crystal; space group; system; functional; remark; highest optical phonon frequency at Γ [cm^-1]
NiPtAg2O4; P2/m, #10; -1.5% uniaxial strain along [010]; DFT-r2SCAN; without LO-TO splitting; 672
ZnSnSb2; I-42d; -3% uniaxial strain along [110], other dimensions held; SOGGA; without LO-TO splitting; 221
Ni2AgSn2; P3m1; -; PET-OMat-S (machine-learned potential); without LO-TO splitting; 230
HfPdGe; F-43m; on the lattice of TiPdGe; vdW-DF2; without LO-TO splitting; 207
AuBr3; R-3m, #166; -; PET-OMAD-S (machine-learned potential); without LO-TO splitting; 160
Pb2HfTiO6; Imm2, #44; at 12 GPa; DFT-PBEsol; without LO-TO splitting; 869
Ca2Ta2O7; Cmcm, #63; at 20 GPa; DFT-r2SCAN; without LO-TO splitting; 1030
Ca6MgCd3Ga2; I4mm, #107; -; SevenNet-0 (machine-learned potential); without LO-TO splitting; 166
Ba2H3Br; P-3m1, #164; +3% shear strain between [11-20] and [1-100]; DFT-r2SCAN; without LO-TO splitting; 912
CsCl-type RhAl; -; -; DFT-HSE06; without LO-TO splitting; 284
SrCaAu2; Fm-3m; -; PET-MAD-S 1.6 (machine-learned potential); without LO-TO splitting; 169
KBrF2; R-3m, #166; -; PET-MAD-S 1.6 (machine-learned potential); without LO-TO splitting; 473
TiGe2; I4/mmm; -; SevenNet-0 (machine-learned potential); without LO-TO splitting; 148
HfSSe; C2/m, #12; on the lattice of PtSSe; rVV10; without LO-TO splitting; 321
WMoCrC3; P-6, #174; -; DFT-HSE06; without LO-TO splitting; 704
Ag2MgGeSe2Te2; C2, #5; on the lattice of Ag2CdGeSe2Te2; SevenNet-0 (machine-learned potential); without LO-TO splitting; 236